Relaxed structures from a DFT study of a Si vacancy near the interface of pseudomorphic Ge on Si(001)

They can include metastable forms and reference structures, such as a clean host or a free molecule. Learned potentials proposed many of the starting structures, and made any amorphous part.

A periodic cell (Ge120Si119, charge +2), relaxed in r2SCAN:
239
Lattice="12.174 0 0 0 12.174 0 0 0 33.8162" pbc="T T T"
Ge 7.917 0.611 0.701
Ge 11.568 1.828 0.701
Ge 3.043 3.047 0.702
Ge 6.696 4.264 0.701
Ge 10.351 5.482 0.701
Ge 1.833 6.699 0.703
Ge 5.486 7.918 0.702
Ge 9.141 9.136 0.702
Ge 0.619 10.351 0.703
Ge 4.268 11.569 0.703
Ge 0.007 0.004 2.169
Ge 3.653 1.223 2.168
Ge 7.305 2.439 2.167
Ge 10.959 3.656 2.168
Ge 2.438 4.874 2.172
Ge 6.091 6.093 2.171
Ge 9.748 7.311 2.171
Ge 1.23 8.527 2.172
Ge 4.879 9.746 2.171
Ge 8.531 10.963 2.171
Ge 1.832 0.61 3.626
Ge 5.479 1.83 3.62
Ge 9.132 3.043 3.618
Ge 0.609 4.263 3.622
Ge 4.266 5.48 3.623
Ge 7.921 6.7 3.618
Ge 11.579 7.914 3.62
Ge 3.059 9.134 3.626
Ge 6.709 10.351 3.624
Ge 10.36 11.568 3.624
Ge 6.094 0.009 5.087
Ge 9.746 1.224 5.09
Ge 1.218 2.439 5.092
Ge 4.872 3.656 5.094
Ge 8.524 4.872 5.085
Ge 0.005 6.089 5.096
Ge 3.664 7.308 5.097
Ge 7.317 8.525 5.094
Ge 10.973 9.741 5.09
Ge 2.448 10.962 5.095
Ge 7.92 0.615 6.542
Ge 3.046 3.043 6.547
Ge 6.705 4.263 6.544
Ge 10.348 5.475 6.542
Ge 1.836 6.697 6.546
Ge 5.494 7.911 6.55
Ge 9.15 9.127 6.541
Ge 0.623 10.35 6.548
Ge 4.278 11.568 6.549
Ge 11.569 1.83 6.553
Ge 0.012 0.004 8.017
Ge 3.663 1.222 8.017
Ge 7.321 2.444 8.016
Ge 10.954 3.659 8.025
Ge 2.437 4.87 8.02
Ge 6.098 6.084 8.026
Ge 9.739 7.298 8.018
Ge 1.229 8.524 8.02
Ge 4.888 9.742 8.018
Ge 8.538 10.96 7.997
Ge 1.842 0.606 9.473
Ge 5.497 1.837 9.466
Ge 9.141 3.044 9.495
Ge 0.611 4.273 9.476
Ge 4.27 5.466 9.472
Ge 7.921 6.69 9.489
Ge 11.568 7.904 9.461
Ge 3.057 9.135 9.469
Ge 6.726 10.344 9.461
Ge 10.35 11.572 9.462
Ge 6.136 0.011 10.909
Ge 1.219 2.44 10.93
Ge 3.664 7.3 10.93
Ge 10.937 9.732 10.912
Ge 2.453 10.959 10.943
Ge 9.76 1.209 10.956
Ge 4.873 3.644 10.954
Ge 8.525 4.868 10.97
Ge 0.005 6.099 10.955
Ge 7.309 8.529 10.952
Ge 0.585 10.327 12.35
Ge 7.932 0.61 12.414
Ge 11.603 1.81 12.409
Ge 3.037 3.042 12.399
Ge 6.691 4.263 12.424
Ge 10.368 5.47 12.42
Ge 1.849 6.703 12.398
Ge 5.466 7.926 12.398
Ge 9.135 9.131 12.41
Ge 4.315 11.59 12.354
Ge 3.621 1.184 13.846
Ge 1.266 8.56 13.848
Ge 4.848 9.774 13.848
Ge 7.285 2.423 13.884
Ge 10.967 3.619 13.873
Ge 2.437 4.871 13.868
Ge 6.086 6.117 13.87
Ge 9.771 7.312 13.877
Ge 8.531 10.957 13.885
Ge 0.048 12.135 13.854
Ge 1.988 0.147 15.335
Ge 5.417 1.854 15.319
Ge 9.131 3.018 15.326
Ge 0.668 4.107 15.323
Ge 4.217 5.634 15.321
Ge 7.929 6.72 15.322
Ge 11.641 7.882 15.311
Ge 2.908 9.596 15.332
Ge 6.661 10.388 15.323
Ge 10.399 11.527 15.321
Ge 1.275 2.16 16.746
Ge 3.606 7.58 16.745
Ge 9.678 1.157 16.778
Ge 4.817 3.733 16.764
Ge 8.527 4.87 16.769
Ge 0.064 6.008 16.765
Ge 7.38 8.582 16.776
Ge 11.214 9.772 16.794
Ge 5.832 12.136 16.809
Si 7.787 0.567 18.16
Si 11.551 1.77 18.169
Si 3.023 3.006 18.166
Si 6.682 4.272 18.161
Si 10.375 5.474 18.16
Si 1.864 6.73 18.167
Si 5.506 7.977 18.166
Si 9.27 9.177 18.16
Ge 1.08 10.493 18.176
Si 3.875 11.446 18.199
Si 3.621 1.194 19.544
Si 7.28 2.429 19.509
Si 10.972 3.638 19.501
Si 2.442 4.867 19.499
Si 6.081 6.11 19.501
Si 9.774 7.315 19.508
Si 4.84 9.759 19.545
Si 8.527 10.959 19.514
Si 0.034 0.003 19.561
Si 1.268 8.526 19.559
Si 1.815 0.652 20.945
Si 5.475 1.807 20.883
Si 9.133 3.035 20.856
Si 0.614 4.275 20.872
Si 4.269 5.47 20.873
Si 7.923 6.71 20.857
Si 11.579 7.935 20.885
Si 3.071 9.093 20.945
Si 6.698 10.356 20.879
Si 10.355 11.563 20.882
Si 9.747 1.225 22.236
Si 4.871 3.645 22.236
Si 8.527 4.872 22.215
Si 0.008 6.098 22.238
Si 7.304 8.521 22.233
Si 6.099 -0.001 22.25
Si 1.216 2.476 22.277
Si 3.67 7.271 22.278
Si 10.953 9.745 22.251
Si 2.438 10.959 22.254
Si 7.926 0.614 23.605
Si 11.56 1.843 23.612
Si 3.055 3.06 23.619
Si 6.706 4.26 23.588
Si 10.349 5.484 23.589
Si 1.828 6.689 23.616
Si 5.497 7.902 23.616
Si 9.126 9.133 23.603
Si 0.61 10.354 23.61
Si 4.269 11.565 23.609
Si 0 0.01 24.964
Si 3.658 1.222 24.966
Si 7.31 2.441 24.96
Si 10.95 3.666 24.967
Si 2.439 4.875 24.983
Si 6.102 6.079 24.968
Si 9.74 7.305 24.959
Si 1.219 8.525 24.965
Si 4.877 9.737 24.964
Si 8.525 10.96 24.964
Si 1.829 0.615 26.323
Si 5.485 1.832 26.323
Si 9.13 3.052 26.328
Si 0.607 4.264 26.329
Si 4.271 5.484 26.33
Si 7.923 6.694 26.328
Si 11.566 7.915 26.322
Si 3.048 9.133 26.323
Si 6.7 10.352 26.325
Si 10.351 11.57 26.324
Si 6.09 0.005 27.683
Si 9.74 1.223 27.683
Si 1.217 2.438 27.686
Si 4.873 3.656 27.686
Si 8.525 4.873 27.692
Si 0.001 6.092 27.686
Si 3.659 7.311 27.686
Si 7.309 8.525 27.682
Si 10.959 9.742 27.682
Si 2.438 10.961 27.681
Si 7.916 0.613 29.043
Si 11.566 1.829 29.044
Si 3.045 3.048 29.043
Si 6.698 4.266 29.047
Si 10.352 5.482 29.048
Si 1.83 6.7 29.042
Si 5.484 7.919 29.044
Si 9.135 9.134 29.043
Si 0.613 10.351 29.04
Si 4.264 11.571 29.041
Si 0.003 0.003 30.401
Si 3.654 1.222 30.401
Si 7.306 2.439 30.404
Si 10.959 3.656 30.405
Si 2.437 4.875 30.403
Si 6.09 6.094 30.405
Si 9.743 7.31 30.405
Si 1.222 8.527 30.402
Si 4.875 9.746 30.402
Si 8.526 10.962 30.402
Si 1.829 0.612 31.761
Si 5.479 1.83 31.762
Si 9.132 3.047 31.763
Si 0.611 4.265 31.763
Si 4.263 5.483 31.763
Si 7.918 6.701 31.764
Si 11.572 7.918 31.763
Si 3.05 9.135 31.761
Si 6.702 10.353 31.762
Si 10.353 11.568 31.761
Si 6.09 0.005 33.117
Si 9.742 1.221 33.117
Si 1.219 2.438 33.117
Si 4.87 3.657 33.118
Si 8.524 4.875 33.119
Si 0.005 6.092 33.119
Si 3.657 7.311 33.119
Si 7.311 8.529 33.12
Si 10.964 9.745 33.118
Si 2.441 10.962 33.117

A periodic cell (Ge120Si119, charge +2), relaxed in r2SCAN:
239
Lattice="12.174 0 0 0 12.174 0 0 0 33.8162" pbc="T T T"
Ge 7.909 0.608 0.707
Ge 11.56 1.826 0.708
Ge 3.038 3.044 0.708
Ge 6.692 4.262 0.708
Ge 10.346 5.48 0.709
Ge 1.825 6.697 0.708
Ge 5.478 7.915 0.707
Ge 9.131 9.132 0.707
Ge 0.607 10.348 0.707
Ge 4.258 11.565 0.706
Ge 12.171 0.002 2.174
Ge 3.648 1.218 2.174
Ge 7.301 2.436 2.174
Ge 10.953 3.653 2.174
Ge 2.432 4.872 2.175
Ge 6.085 6.09 2.175
Ge 9.739 7.308 2.175
Ge 1.217 8.525 2.175
Ge 4.868 9.743 2.175
Ge 8.521 10.959 2.174
Ge 1.823 0.608 3.627
Ge 5.475 1.824 3.625
Ge 9.127 3.042 3.626
Ge 0.606 4.26 3.627
Ge 4.26 5.479 3.626
Ge 7.914 6.697 3.626
Ge 11.568 7.914 3.628
Ge 3.046 9.132 3.628
Ge 6.697 10.348 3.627
Ge 10.347 11.564 3.628
Ge 6.086 0.002 5.096
Ge 9.735 1.218 5.095
Ge 1.214 2.436 5.096
Ge 4.866 3.653 5.093
Ge 8.521 4.871 5.093
Ge 0 6.088 5.097
Ge 3.655 7.307 5.097
Ge 7.306 8.523 5.097
Ge 10.959 9.74 5.097
Ge 2.434 10.959 5.097
Ge 11.562 1.824 6.549
Ge 3.042 3.041 6.548
Ge 6.694 4.26 6.544
Ge 10.347 5.478 6.547
Ge 1.83 6.696 6.548
Ge 9.134 9.129 6.55
Ge 7.912 0.608 6.553
Ge 5.483 7.912 6.552
Ge 0.612 10.347 6.553
Ge 4.263 11.565 6.55
Ge 0 0.002 8.022
Ge 3.653 1.219 8.022
Ge 7.3 2.439 8.021
Ge 10.95 3.652 8.02
Ge 2.437 4.87 8.02
Ge 6.09 6.083 8.021
Ge 9.74 7.303 8.023
Ge 1.222 8.521 8.023
Ge 4.872 9.741 8.02
Ge 8.526 10.956 8.02
Ge 1.829 0.606 9.476
Ge 5.479 1.829 9.481
Ge 9.123 3.051 9.477
Ge 0.608 4.259 9.466
Ge 4.269 5.467 9.475
Ge 7.916 6.69 9.478
Ge 11.568 7.913 9.475
Ge 3.051 9.126 9.477
Ge 6.7 10.347 9.476
Ge 10.349 11.568 9.478
Ge 6.1 0.001 10.943
Ge 9.728 1.225 10.941
Ge 1.216 2.439 10.94
Ge 0 6.081 10.94
Ge 3.665 7.295 10.942
Ge 7.299 8.52 10.943
Ge 10.965 9.742 10.945
Ge 2.435 10.953 10.944
Ge 4.868 3.647 10.963
Ge 8.521 4.874 10.963
Ge 7.921 0.608 12.417
Ge 11.556 1.852 12.384
Ge 3.036 3.033 12.41
Ge 6.696 4.259 12.422
Ge 10.357 5.486 12.41
Ge 1.838 6.667 12.382
Ge 5.477 7.91 12.413
Ge 9.13 9.13 12.394
Ge 0.613 10.347 12.41
Ge 4.27 11.563 12.396
Ge 12.153 0.028 13.838
Ge 1.244 8.492 13.838
Ge 3.64 1.194 13.871
Ge 7.3 2.424 13.887
Ge 10.954 3.659 13.881
Ge 2.435 4.86 13.881
Ge 6.091 6.095 13.887
Ge 9.754 7.327 13.871
Ge 4.871 9.75 13.871
Ge 8.529 10.943 13.873
Ge 1.805 0.567 15.325
Ge 5.454 1.819 15.333
Ge 9.14 3.019 15.341
Ge 0.609 4.26 15.345
Ge 4.253 5.5 15.339
Ge 7.94 6.701 15.331
Ge 11.591 7.955 15.325
Ge 3.014 9.177 15.33
Ge 6.699 10.347 15.337
Ge 10.385 11.517 15.333
Ge 9.718 1.157 16.788
Ge 1.185 2.395 16.79
Ge 4.849 3.659 16.789
Ge 8.54 4.861 16.79
Ge 0.031 6.126 16.79
Ge 3.674 7.362 16.787
Ge 7.433 8.561 16.793
Ge 11.365 9.861 16.84
Ge 2.034 10.834 16.837
Ge 5.962 12.133 16.793
Si 7.855 0.564 18.179
Si 11.602 1.611 18.212
Si 2.998 3.096 18.183
Si 6.696 4.26 18.181
Si 10.395 5.426 18.182
Si 1.791 6.911 18.211
Si 5.539 7.957 18.178
Si 9.352 9.174 18.159
Si 4.042 11.522 18.159
Si 3.601 1.232 19.523
Si 7.293 2.417 19.523
Si 10.991 3.543 19.516
Si 2.399 4.98 19.516
Si 6.096 6.104 19.523
Si 9.789 7.29 19.523
Si 1.117 8.844 19.548
Si 4.839 9.763 19.526
Si 8.553 10.932 19.527
Si 0.099 11.853 19.549
Si 1.812 0.579 20.902
Si 5.459 1.816 20.873
Si 9.137 3.021 20.876
Si 0.608 4.262 20.876
Si 4.254 5.502 20.876
Si 7.932 6.707 20.873
Si 11.579 7.944 20.902
Si 3.021 9.16 20.903
Si 6.696 10.348 20.87
Si 10.371 11.537 20.903
Si 6.092 0 22.239
Si 9.754 1.212 22.247
Si 1.209 2.434 22.241
Si 4.858 3.656 22.225
Si 8.531 4.868 22.225
Si 0.005 6.09 22.242
Si 3.635 7.312 22.246
Si 7.296 8.522 22.239
Si 10.928 9.727 22.291
Si 2.46 10.97 22.291
Si 7.92 0.607 23.6
Si 11.567 1.832 23.61
Si 3.044 3.039 23.598
Si 6.695 4.263 23.582
Si 10.345 5.485 23.598
Si 1.823 6.692 23.611
Si 5.47 7.918 23.6
Si 9.103 9.126 23.632
Si 0.607 10.349 23.617
Si 4.286 11.572 23.632
Si -0.001 0.004 24.972
Si 3.659 1.226 24.974
Si 7.304 2.441 24.954
Si 10.954 3.661 24.965
Si 2.432 4.864 24.964
Si 6.083 6.084 24.954
Si 9.727 7.298 24.973
Si 1.213 8.52 24.972
Si 4.876 9.736 24.978
Si 8.51 10.962 24.978
Si 1.828 0.613 26.328
Si 5.485 1.835 26.328
Si 9.126 3.049 26.321
Si 0.607 4.262 26.326
Si 4.261 5.475 26.321
Si 7.902 6.69 26.329
Si 11.558 7.912 26.328
Si 3.042 9.13 26.329
Si 6.694 10.35 26.342
Si 10.344 11.57 26.328
Si 6.082 0.006 27.692
Si 9.733 1.223 27.685
Si 1.214 2.437 27.688
Si 4.869 3.657 27.69
Si 8.514 4.869 27.69
Si 12.17 6.088 27.688
Si 3.651 7.302 27.685
Si 7.303 8.519 27.692
Si 10.952 9.741 27.686
Si 2.433 10.958 27.687
Si 7.91 0.613 29.048
Si 11.561 1.829 29.046
Si 3.041 3.046 29.047
Si 10.344 5.479 29.047
Si 1.824 6.696 29.046
Si 5.475 7.912 29.048
Si 9.129 9.13 29.049
Si 0.606 10.35 29.045
Si 4.256 11.569 29.049
Si 6.693 4.262 29.053
Si 12.169 0.002 30.405
Si 3.646 1.221 30.408
Si 7.3 2.436 30.411
Si 10.952 3.654 30.408
Si 2.431 4.872 30.408
Si 6.084 6.09 30.411
Si 9.738 7.306 30.408
Si 1.215 8.524 30.405
Si 4.866 9.742 30.406
Si 8.518 10.959 30.406
Si 1.821 0.611 31.766
Si 5.473 1.827 31.769
Si 9.127 3.045 31.769
Si 0.605 4.263 31.768
Si 4.258 5.48 31.769
Si 7.912 6.697 31.769
Si 11.565 7.914 31.767
Si 3.041 9.132 31.766
Si 6.693 10.349 31.766
Si 10.345 11.566 31.766
Si 6.083 0.001 33.123
Si 9.735 1.218 33.123
Si 1.212 2.436 33.123
Si 4.865 3.654 33.125
Si 8.519 4.872 33.125
Si 12.172 6.09 33.124
Si 3.649 7.308 33.123
Si 7.303 8.526 33.123
Si 10.955 9.742 33.121
Si 2.431 10.959 33.121

A periodic cell (Ge120Si119, charge -2, net moment 2 μB), relaxed in r2SCAN:
239
Lattice="12.174 0 0 0 12.174 0 0 0 33.8162" pbc="T T T"
Ge 7.914 0.609 0.716
Ge 11.566 1.827 0.716
Ge 3.044 3.044 0.716
Ge 6.696 4.262 0.716
Ge 10.348 5.479 0.716
Ge 1.826 6.697 0.716
Ge 5.478 7.914 0.716
Ge 9.131 9.131 0.716
Ge 0.609 10.349 0.716
Ge 4.261 11.566 0.716
Ge 0 0 2.182
Ge 3.652 1.217 2.182
Ge 7.305 2.435 2.182
Ge 10.957 3.653 2.182
Ge 2.434 4.87 2.181
Ge 6.087 6.088 2.182
Ge 9.74 7.306 2.182
Ge 1.218 8.523 2.183
Ge 4.869 9.74 2.182
Ge 8.522 10.957 2.182
Ge 1.825 0.609 3.642
Ge 5.478 1.826 3.64
Ge 9.131 3.044 3.64
Ge 0.609 4.262 3.641
Ge 4.26 5.48 3.641
Ge 7.913 6.697 3.64
Ge 11.566 7.914 3.642
Ge 3.044 9.132 3.642
Ge 6.696 10.349 3.641
Ge 10.348 11.565 3.642
Ge 6.086 0 5.103
Ge 9.738 1.217 5.103
Ge 1.216 2.436 5.104
Ge 4.868 3.653 5.101
Ge 8.523 4.87 5.101
Ge 0.001 6.088 5.104
Ge 3.653 7.306 5.104
Ge 7.305 8.523 5.103
Ge 10.957 9.739 5.105
Ge 2.434 10.958 5.105
Ge 7.912 0.609 6.565
Ge 11.564 1.825 6.565
Ge 3.043 3.044 6.564
Ge 6.696 4.261 6.56
Ge 10.348 5.479 6.564
Ge 1.827 6.698 6.565
Ge 5.479 7.915 6.565
Ge 9.13 9.13 6.565
Ge 0.609 10.349 6.568
Ge 4.261 11.567 6.566
Ge 0 0.001 8.03
Ge 3.652 1.22 8.029
Ge 7.302 2.437 8.024
Ge 10.954 3.652 8.025
Ge 2.436 4.871 8.025
Ge 6.089 6.086 8.024
Ge 9.739 7.304 8.028
Ge 1.217 8.522 8.031
Ge 4.868 9.74 8.027
Ge 8.523 10.957 8.027
Ge 1.828 0.607 9.492
Ge 5.479 1.829 9.49
Ge 9.126 3.048 9.486
Ge 0.608 4.262 9.482
Ge 4.266 5.476 9.486
Ge 7.912 6.694 9.49
Ge 11.562 7.916 9.492
Ge 3.044 9.132 9.492
Ge 6.696 10.349 9.488
Ge 10.347 11.566 9.491
Ge 9.737 1.224 10.948
Ge 1.219 2.44 10.947
Ge 12.172 6.084 10.947
Ge 3.654 7.299 10.948
Ge 6.092 0.002 10.95
Ge 4.869 3.653 10.957
Ge 8.523 4.871 10.957
Ge 7.299 8.521 10.95
Ge 10.96 9.743 10.957
Ge 2.431 10.954 10.957
Ge 7.919 0.606 12.416
Ge 11.565 1.833 12.404
Ge 3.042 3.037 12.417
Ge 6.695 4.262 12.422
Ge 10.349 5.487 12.418
Ge 1.826 6.691 12.404
Ge 5.472 7.917 12.415
Ge 9.124 9.134 12.411
Ge 0.609 10.349 12.427
Ge 4.267 11.564 12.411
Ge 12.164 0.018 13.873
Ge 3.629 1.201 13.878
Ge 7.304 2.428 13.881
Ge 10.961 3.657 13.874
Ge 2.43 4.867 13.874
Ge 6.088 6.096 13.881
Ge 9.763 7.324 13.88
Ge 1.228 8.506 13.873
Ge 4.853 9.738 13.884
Ge 8.54 10.959 13.885
Ge 5.462 1.814 15.328
Ge 9.141 3.022 15.337
Ge 0.609 4.261 15.347
Ge 4.25 5.501 15.337
Ge 7.93 6.71 15.328
Ge 6.696 10.349 15.326
Ge 1.831 0.528 15.359
Ge 11.563 7.996 15.36
Ge 3.004 9.213 15.36
Ge 10.39 11.485 15.361
Ge 9.746 1.17 16.78
Ge 1.196 2.393 16.777
Ge 4.853 3.654 16.782
Ge 8.538 4.87 16.782
Ge 0.022 6.13 16.778
Ge 3.645 7.353 16.78
Ge 7.391 8.556 16.801
Ge 5.999 12.141 16.801
Ge 11.363 9.869 16.943
Ge 2.027 10.827 16.94
Si 9.302 9.178 18.142
Si 4.088 11.519 18.141
Si 7.884 0.579 18.169
Si 11.595 1.683 18.22
Si 3.012 3.059 18.18
Si 6.696 4.262 18.173
Si 10.379 5.464 18.18
Si 1.796 6.84 18.22
Si 5.507 7.944 18.169
Si 3.614 1.204 19.521
Si 7.299 2.422 19.52
Si 10.979 3.592 19.503
Si 2.412 4.932 19.503
Si 6.092 6.102 19.52
Si 9.777 7.319 19.522
Si 1.131 8.79 19.453
Si 4.837 9.756 19.525
Si 8.553 10.941 19.525
Si 0.084 11.907 19.454
Si 1.777 0.584 20.865
Si 5.46 1.816 20.867
Si 9.139 3.031 20.872
Si 0.609 4.262 20.875
Si 4.252 5.492 20.872
Si 7.931 6.707 20.868
Si 11.614 7.939 20.866
Si 2.995 9.127 20.863
Si 6.695 10.349 20.86
Si 10.396 11.569 20.864
Si 9.748 1.204 22.232
Si 1.22 2.427 22.227
Si 4.862 3.654 22.225
Si 8.529 4.869 22.225
Si 12.172 6.096 22.228
Si 3.643 7.319 22.232
Si 7.3 8.525 22.233
Si 10.947 9.736 22.239
Si 2.444 10.961 22.239
Si 6.091 12.172 22.233
Si 7.917 0.611 23.594
Si 11.567 1.831 23.594
Si 3.04 3.044 23.594
Si 6.696 4.261 23.584
Si 10.351 5.479 23.594
Si 1.825 6.692 23.595
Si 5.474 7.912 23.594
Si 9.126 9.132 23.6
Si 0.609 10.349 23.592
Si 4.265 11.566 23.6
Si 0.001 0.001 24.955
Si 3.656 1.22 24.958
Si 7.303 2.437 24.954
Si 10.955 3.653 24.958
Si 2.436 4.87 24.958
Si 6.089 6.086 24.954
Si 9.735 7.303 24.957
Si 1.216 8.523 24.955
Si 4.873 9.739 24.959
Si 8.518 10.958 24.959
Si 1.827 0.61 26.317
Si 5.479 1.831 26.321
Si 9.129 3.044 26.318
Si 0.609 4.262 26.319
Si 4.263 5.479 26.318
Si 7.913 6.692 26.321
Si 11.564 7.913 26.317
Si 3.043 9.13 26.317
Si 6.696 10.349 26.323
Si 10.348 11.567 26.317
Si 6.087 0.002 27.682
Si 9.737 1.217 27.681
Si 1.218 2.436 27.681
Si 4.87 3.655 27.684
Si 8.522 4.868 27.684
Si 0 6.088 27.68
Si 3.655 7.306 27.681
Si 7.305 8.521 27.682
Si 10.956 9.74 27.679
Si 2.436 10.958 27.679
Si 7.913 0.609 29.045
Si 11.565 1.827 29.042
Si 3.043 3.045 29.044
Si 6.696 4.261 29.046
Si 10.349 5.478 29.044
Si 1.827 6.696 29.042
Si 5.479 7.914 29.045
Si 9.131 9.13 29.043
Si 0.609 10.349 29.041
Si 4.261 11.567 29.043
Si 0 0 30.404
Si 3.652 1.219 30.406
Si 7.305 2.435 30.407
Si 10.958 3.652 30.406
Si 2.434 4.871 30.406
Si 6.088 6.088 30.407
Si 9.74 7.305 30.406
Si 1.218 8.523 30.404
Si 4.87 9.741 30.406
Si 8.522 10.956 30.406
Si 1.825 0.609 31.768
Si 5.478 1.826 31.769
Si 9.131 3.044 31.769
Si 0.609 4.262 31.77
Si 4.261 5.479 31.769
Si 7.914 6.697 31.769
Si 11.566 7.914 31.768
Si 3.044 9.131 31.768
Si 6.696 10.349 31.77
Si 10.348 11.566 31.768
Si 6.087 0.001 33.127
Si 9.74 1.218 33.126
Si 1.218 2.435 33.127
Si 4.87 3.653 33.127
Si 8.522 4.87 33.127
Si 0 6.088 33.127
Si 3.652 7.305 33.126
Si 7.305 8.522 33.127
Si 10.957 9.74 33.126
Si 2.435 10.957 33.126
